Simulation summary

rev-vdW-DF2 predicts that the band of the O-H stretch of hydrogen-bonded OH bonded to two Zr (3 modes per cell) on hydroxylated monoclinic ZrO2(-111) slab carrying 2.3 terminal OH groups, 2.3 bridging OH groups and 2.3 H2O molecules per square nanometer (1.3 nm² cell) (remark: such values missed their lab check in r2SCAN+rVV10) has an intensity-weighted band centre (harmonic) of 3387 cm^-1.

r²SCAN+rVV10 predicts that the band of the antisymmetric Hf-O stretch of O bonded to two Hf (mixed with the skeletal bend at Hf bonded to seven O; one mode per cell) at the reacting site before the step (O)2HfCl2* + H2O → (O)2HfCl(OH)* + HCl (earlier: HfCl4 binds at O-H and loses Cl as HCl, then the grafted group loses Cl as HCl to another O-H) on hydroxyl-terminated monoclinic HfO2(-111) with 2.3 terminal and 2.3 bridged OH per nm² (1.3 nm² cell) (remark: such values missed their lab check in r2SCAN+rVV10) has a wave number (harmonic) of 768 cm^-1 and a harmonic frequency ω of the deuterated analog (D for H) of 768 cm^-1.

rev-vdW-DF2 predicts that the band of the Sn-F stretch of F bonded to Sn (6 modes per cell) on fluorinated rutile SnO2(110), with 4.7 terminal F and 4.7 bridging F per nm² (1.3 nm² cell) (remark: such values missed their lab check in r2SCAN+rVV10) has an intensity-weighted band centre (harmonic) of 623 cm^-1.

rev-vdW-DF2 predicts that the band of the O-H stretch of hydrogen-bonded OH bonded to Si (the 2nd highest in wavenumber of 3 such; one mode per cell) at the reacting site before the step O-H* + HfCl4 → O-HfCl3* + HCl on amorphous SiO2 with a surface OH density of 4.1 nm⁻² (1.5 nm² cell) (remark: such values missed their lab check in r2SCAN+rVV10; one small patch, and a learned potential made the glass) has a wave number (harmonic) of 3443 cm^-1.

RPBE at r²SCAN's lattice predicts that a silicon dopant on a gallium site paired with a zinc-site vacancy in InGaZnO4 (indium gallium zinc oxide) (P2/m) (Ga and Zn ordered in rows, charge -1, C1 symmetry, local vibrational mode: the highest of 4, mainly a stretch of O-Si) (remark: its lab check passed, but had no case like this) has a wave number within the harmonic approximation of 926 cm^-1.

RPBE at r²SCAN's lattice gives a carbon dopant on a silicon site paired with a germanium dopant on a silicon site in beta-Si3N4 (charge 0, Cs symmetry, local vibrational mode: the 2nd highest of 4, in a phonon gap) (remark: its lab check passed, but had no case like this) a wave number within the harmonic approximation of 805 cm^-1.

PBEsol predicts that the band of the rock of SiH2 bonded to Cl and Sn (one mode per cell) at the reacting site after the step SiH2Cl2(g) → SiH2Cl* + Cl* (at the two atoms of one dimer (bare Si and bare Sn)) on Si(001)-2×1 with all other surface sites capped by H (2.4 nm² cell) (remark: the product may have lower forms) has a wave number (harmonic) of 418 cm^-1.

rev-vdW-DF2 gives the band of the symmetric Mo-N stretch of NH2 bonded to two Mo (mixed with the skeletal bend at Mo bonded to 10 Mo and N; one mode per cell) at the reacting site after the step NH3 → NH2* + H* (NH3 dissociates at a bond to H) on adsorbate-free Mo(110) (1.1 nm² cell) (remark: such values missed their lab check in r2SCAN+rVV10; the product may have lower forms) a wave number (harmonic) of 508 cm^-1.

ωB97X-D3(BJ) gives gaseous In(NH2) (name: amidoindium) a harmonic normal-mode frequency no. 1 of 6 counted from the lowest of 272 cm^-1, a harmonic normal-mode frequency no. 2 of 6 counted from the lowest of 467 cm^-1, a harmonic normal-mode frequency no. 3 of 6 counted from the lowest of 545 cm^-1, a harmonic normal-mode frequency no. 4 of 6 counted from the lowest of 1550 cm^-1, a harmonic normal-mode frequency no. 5 of 6 counted from the lowest of 3559 cm^-1 and a harmonic normal-mode frequency no. 6 of 6 counted from the lowest of 3657 cm^-1.

PBEsol predicts that the band of the Al-N stretch of NH2 bonded to Al (mixed with the motion of the slab's own bonds; one mode per cell) at the reacting site after the step N-H* + HfCl4 → N-HfCl3* + HCl on AlN(10-10) slab with a single H adsorbed on every top-layer N and a single NH2 on every top-layer Al (0.9 nm² cell) (remark: the product may have lower forms) has a wave number (harmonic) of 718 cm^-1.

PBEsol predicts that the band of the Si-Si stretch of SiH3 bonded to Si (mixed with the motion of the slab's own bonds; one mode per cell) at the reacting site after the step SiH4(g) → SiH3* + H* (at the two atoms of one dimer (bare Si and bare Si)) on clean Si0.25Ge0.75(001)-2×1 (2.5 nm² cell) (remark: the product may have lower forms) has a wave number (harmonic) of 451 cm^-1.

PBEsol at r²SCAN's lattice gives Ca on Ga's site next to interstitial H in beta-Ga2O3 (C2/m) (charge 0, at a 6-fold site of Ga, C1 symmetry, local vibrational mode: the highest of 3, mainly a stretch of O-H) (remark: rough, as the stretch pulls hard on its neighbours) a vibrational wavenumber in the harmonic approximation using a cell with 80 sites and a single k point of 2565 cm^-1.

r²SCAN+rVV10 gives the band of the O-H stretch of OH bonded to Ga (6 modes per cell) on GaAs(110) slab with a single H adsorbed on every top-layer As and a single OH on every top-layer Ga (1.4 nm² cell) an intensity-weighted band centre (harmonic) of 3778 cm^-1, a Morse-estimated fundamental ν01 of 3591 cm^-1 and a harmonic frequency ω of the deuterated analog (D for H) of 2751 cm^-1.

PBEsol gives a carbon dopant on a sulfur site in 2H-WS2 (2H polytype, at the measured lattice, charge 0, C3v symmetry, local vibrational mode: the highest of 2, 2-fold degenerate) a wave number within the harmonic approximation of 657 cm^-1.

PBEsol gives the band of the antisymmetric deformation of CH3 bonded to N (4 modes per cell) at the reacting site after the step Ge-H* + SiMe3(NMe2) → Ge-NMe2* + SiHMe3 on dimerized Ge(100) slab (2×1 reconstruction, one terminal H per dimer atom) (1.3 nm² cell) (remark: the product may have lower forms) an intensity-weighted band centre (harmonic) of 1406 cm^-1.

r²SCAN+rVV10 predicts that the band of the C-H stretch of CH3 bonded to O (one mode per cell) at the reacting site after the step O-H* + Hf(OMe)4 → O-Hf(OMe)3* + MeOH on hydroxylated α-Al2O3(0001), with 15.3 bridging OH per nm² (1.4 nm² cell) (remark: such values missed their lab check in r2SCAN+rVV10; the product may have lower forms) has a wave number (harmonic) of 2971 cm^-1, a Morse-estimated fundamental ν01 of 2835 cm^-1 and a harmonic frequency ω of the deuterated analog (D for H) of 2196 cm^-1.

r²SCAN predicts that antisite nitrogen on the oxygen sublattice in sinoite (Si2N2O) (charge -1, Cs symmetry, local vibrational mode: the 2nd highest of 2, in a phonon gap) (remark: its lab check passed, but had no case like this; may lie within the host's longitudinal optical band) has a wave number within the harmonic approximation of 800 cm^-1 and a harmonic vibrational frequency with the defect's ¹⁴N replaced by ¹⁵N of 796 cm^-1.

r²SCAN gives interstitial N in 4H-SiC (P63mc) (4H polytype, charge 0, Cs symmetry, local vibrational mode: the 4th highest of 4, in a phonon gap) (remark: its lab check passed, but had no case like this) a wave number within the harmonic approximation of 678 cm^-1 and a harmonic vibrational frequency with the defect's ¹⁴N replaced by ¹⁵N of 674 cm^-1.

ωB97X-D3(BJ) predicts that gaseous H2CN⁻ (singlet, anion of: methaniminyl radical) has a harmonic normal-mode frequency no. 1 of 6 counted from the lowest of 1014 cm^-1, a harmonic normal-mode frequency no. 2 of 6 counted from the lowest of 1160 cm^-1, a harmonic normal-mode frequency no. 3 of 6 counted from the lowest of 1497 cm^-1, a harmonic normal-mode frequency no. 4 of 6 counted from the lowest of 1698 cm^-1, a harmonic normal-mode frequency no. 5 of 6 counted from the lowest of 2321 cm^-1 and a harmonic normal-mode frequency no. 6 of 6 counted from the lowest of 2557 cm^-1.

ωB97X-D3(BJ) predicts that gaseous RuI3⁻ (quintet, anion of: ruthenium triiodide) has a harmonic normal-mode frequency no. 1 of 6 counted from the lowest of 35 cm^-1, a harmonic normal-mode frequency no. 2 of 6 counted from the lowest of 37 cm^-1, a harmonic normal-mode frequency no. 3 of 6 counted from the lowest of 55 cm^-1, a harmonic normal-mode frequency no. 4 of 6 counted from the lowest of 141 cm^-1, a harmonic normal-mode frequency no. 5 of 6 counted from the lowest of 221 cm^-1 and a harmonic normal-mode frequency no. 6 of 6 counted from the lowest of 221 cm^-1.

HSE06 at r²SCAN's lattice gives a gallium dopant on a hafnium site paired with hydrogen in an interstitial position in HfZrO4 (hafnium zirconium oxide) (Pc) (polar orthorhombic phase, Hf and Zr in alternate (001) planes, charge -2, C1 symmetry, local vibrational mode: the 2nd highest of 3) (remark: the structure may be metastable in r2SCAN) a wave number within the harmonic approximation of 1381 cm^-1.